TiPdSn (space group P6$_3$/mmc); r2SCAN; ε$_2$ at 3 eV excluding the intraband (Drude) term: 14; ε$_2$ at 5 eV excluding the intraband (Drude) term: 9.8
La$_5$Sn$_{11}$ (space group Immm); r2SCAN; ε$_2$ at 0.5 eV excluding the intraband (Drude) term: 73; ε$_2$ at 0.75 eV excluding the intraband (Drude) term: 49; ε$_2$ at 1 eV excluding the intraband (Drude) term: 40; ε$_2$ at 1.25 eV excluding the intraband (Drude) term: 31; ε$_2$ at 1.5 eV excluding the intraband (Drude) term: 26; ε$_2$ at 2 eV excluding the intraband (Drude) term: 19